First-principles data

Calculations on ordered Cd0.75Mg0.25S0.5Te0.5 in Pm with HSE06 hybrid DFT yield an average Mg-site bond length (4 nearest neighbors) of 2.661 Å. Calculations on Mg4Hg2SeTe5 in Cm with r2SCAN meta-GGA yield an average Mg-site bond length (4 nearest neighbors) of 2.763 Å. With r2SCAN+rVV10, we obtain for Mg2ZnO3 in P21/m an average Mg-site bond length (4 nearest neighbors) of 2.024 Å. With HSE06 hybrid DFT, we obtain for Mg2Zn2TeS3 in Cm an average Mg-site bond length (4 nearest neighbors) of 2.503 Å. With r2SCAN meta-GGA, we obtain for CsMg2I5 in C2 an average Mg-site bond length (4 nearest neighbors) of 2.737 Å. Calculations on Zn2CdMg4STe6 in Cm with r2SCAN meta-GGA yield an average Mg-site bond length (4 nearest neighbors) of 2.744 Å. With HSE06 hybrid DFT, we obtain for Cd5MgS3Te3 in Cm an average Mg-site bond length (4 nearest neighbors) of 2.610 Å. Calculations on ordered Mg0.5Zn0.5Se0.75Te0.25 in C2 with DFT (PBEsol) yield an average Mg-site bond length (4 nearest neighbors) of 2.622 Å. Calculations on ordered Mg0.1Hg0.1Zn0.8Se0.6Te0.4 in C2 with HSE06 hybrid DFT yield an average Mg-site bond length (4 nearest neighbors) of 2.659 Å. Calculations on Pb2MgZnSe4 in Pm with r2SCAN meta-GGA yield an average Mg-site bond length (4 nearest neighbors) of 2.570 Å.